DFT results

monoclinic InCl₂Br in C2/m, no. 12 was studied in DFT-LDA, where its volume equals 26 Å³ per atom.